DFT results

2H-tin(IV) sulfide (P-3m1, #164), -2% uniaxial strain along [1-100] by optPBE-vdW -> strain energy 3.290 meV per atom, σ_uniaxial (tensile > 0) -2.135 GPa
3R-gallium(II) selenide, +4.5% shear strain between [11-20] and [1-100] by DFT-LDA (remark: without LO-TO splitting) -> highest Γ-point phonon frequency 316 cm-1; vs measured: unstrained GaSe (γ, R3m): highest zone-centre phonon 307.4 cm⁻¹ (single crystal, 298 K, A1 mode, Raman scattering)
rock-salt magnesium selenide by BLYP+D3(BJ) -> cell volume per atom 19.8 Å^3/atom
MgY2Ag (P4mm, #99) by PET-OMat-S (machine-learned potential) (remark: without LO-TO splitting) -> highest Γ-point phonon frequency 228 cm-1
Cu3Au-type Pt3Cd, on the lattice of Pt3Ag by r²SCAN (remark: doubtful: differences from other cells or methods may come from unequal k-meshes, smearings or other settings; without LO-TO splitting) -> highest Γ-point phonon frequency 201 cm-1
Pt3AuZn4 (P4/mmm) by r²SCAN -> cell volume per atom 14.5 Å^3/atom
RbRhSe2 (R-3m) by PBEsol on HSE06 bands+SOC -> isotropically averaged electron mobility μ_e at 300 K 255.0 cm²/(V s), electron mobility perpendicular to the c axis at 300 K 320.6 cm²/(V s), c-axis electron mobility μ_n (300 K) 123.7 cm²/(V s)
CoAuIn3 (P3m1), at 9 GPa by v2-sregTM -> near-Fermi-level density of states (DOS, window half-width ≈ 0.2 eV) 0.324 states/eV per atom
InSbSe (Pm) by rVV10 -> cell volume per atom 34.4 Å^3/atom
Sc3In3TiSe8 (R-3m) by GGA-PBEsol -> shear modulus (VRH average) 28.18 GPa, polycrystalline Young's modulus (Hill) 68.51 GPa, C11 85.77 GPa, C12 21.60 GPa, C13 20.73 GPa, C33 66.11 GPa
Li3Lu2ScS6 (P-31m, #162) by GGA-PBEsol -> frequency of the lowest Γ-point optical mode (negative values denote imaginary frequencies) 77.25 cm-1, average ε_∞ 6.793, zero-frequency electronic refractive index (directional average) 2.606, optical anisotropy Δn (n_e − n_o) -0.328
W4C3 (I4/mmm) by HSE -> computed band-gap energy 0.00 eV